Calculated properties

DFT (PBEsol) gives AlBP2 in #160 a Debye temperature (elastic) of 662.1 K.
r2SCAN meta-GGA gives OSnTi2 in #194 a reflectivity R(λ = 589 nm) of 53.48 %, a refractive index n (λ = 589 nm) of 2.529, an extinction coefficient k at 589 nm of 3.048, a refractive index n (λ = 193 nm) of 0.950 and an extinction coefficient k at 193 nm of 2.364.
evGW0@PBEsol gives Mg2LiAlTe4 in I-42m a computed direct band gap of 3.678 eV.
OFR2 predicts that Pb3SnZn2Te6 in P3m1 has an electronic density of states near the Fermi level (within about 0.4 eV) of 0.189 states/eV per atom.
GFN1-xTB (tight binding) gives C2Si5Sn in #25 (shear strain of +1.8% between the [010] and [100] directions) (remark: doubtful: it relaxed to a cell whose proportions differ from the given one's by over 8%) a computed band gap E_g of 0.0 eV.
DFT-LDA predicts that Hf in Im-3m has an electronic density of states near the Fermi level (within about 0.2 eV) of 1.870 states/eV per atom and a Fermi velocity averaged over the Fermi surface of 4.006 10⁵ m/s.
r2SCAN meta-GGA predicts that strontium arsenide (Sr3As2) in #164 (remark: doubtful: it relaxed to a cell whose proportions differ from the given one's by over 8%; without LO-TO splitting) has a top zone-centre optical mode of 167 cm-1.
AM05 predicts that Ge2LaMnPd in #119 (magnetic ordering: UUD) has a total magnetic moment per atom of 0.2 μB per atom.
HSE06 hybrid DFT gives Co2Fe5Pt in #160 (+1.5% (0001) biaxial strain) a total magnetic moment per atom of 2.5 μB per atom.
DFT (PBEsol) gives ErZrBi in P4/nmm (at 3 GPa) a relative volume variation of -4.109 %.
PET-OMat-S (machine-learned potential) predicts that Co7Mo3TaW2 in #160 (remark: without LO-TO splitting) has a top zone-centre optical mode of 366 cm-1.
HSE06 hybrid DFT gives C2CdN2S2 in #15 (keeping the CaC2N2S2 lattice) a computed band gap E_g of 2.7 eV.
DFT (PBEsol) predicts that AlGaN4Y2 in #12 (-1% [010] uniaxial strain) has an average volume per atom of 12 Å³/atom.
r2SCAN meta-GGA gives Ba2O6SnTi in #123 a formation enthalpy of -2.9 eV/atom.
AM05 predicts that Heusler Co2GaTi has a Debye temperature (elastic) of 476.1 K.
DFT (PBEsol) predicts that FO2Pd in #20 (keeping the NiO2F lattice) has an electronic density of states near the Fermi level (within about 0.2 eV) of 0.384 states/eV per atom, a polycrystalline shear modulus in the Voigt-Reuss-Hill approximation of 44.18 GPa, a Hill-averaged Young's modulus of 125.1 GPa, a Poisson's ratio from the Hill-averaged bulk and shear moduli of 0.415, a longitudinal wave speed c_L in a polycrystal of 6.607 km s⁻¹ and a polycrystalline shear wave velocity of 2.515 km s⁻¹.
MS1 predicts that Cu2O3Sr in #59 (-3% uniaxial deformation along [001], cell otherwise fixed) has an electronic density of states near the Fermi level (within about 0.4 eV) of 0.293 states/eV per atom.
r2SCAN meta-GGA predicts that SeSn3Te2 in #164 has an a-axis length of 4.424 Å, a lattice constant c of 21.62 Å, a D_calc of 6.255 g/cm³ and a ⟨d_NN⟩ of 3.113 Å.
HSE06 hybrid DFT predicts that BaAu4Sb2 in R-3m (remark: doubtful: it includes the strain energy of another functional's geometry) has a formation enthalpy of -0.4 eV/atom.
SCAN predicts that Ca2SnTe3 in #164 (remark: doubtful: it includes the strain energy of another functional's geometry) has a formation enthalpy of -1.3 eV/atom.
MACE-MPA-0 (machine-learned potential) gives Re4Fe7RhSi4 in P-43m (remark: without LO-TO splitting) a top zone-centre optical mode of 347 cm-1.
PBEsol+SOC gives MoPt3 in #221 (+0.75% (001) biaxial strain) an electronic density of states near the Fermi level (within about 0.2 eV) of 1.169 states/eV per atom, a maximum local spin moment of 1.143 μB and a largest absolute orbital contribution to an atom's magnetic moment of 0.031 μB.
r2SCAN meta-GGA predicts that antipolar orthorhombic zirconium oxide has a d_max from O to its first coordination shell of 2.233 Å.
OFR2 gives CrN4NbZr2 in #119 (FM) an electronic density of states near the Fermi level (within about 0.4 eV) of 0.383 states/eV per atom, a spin polarization near the Fermi level of 16.11 % and a maximum local spin moment of 2.886 μB.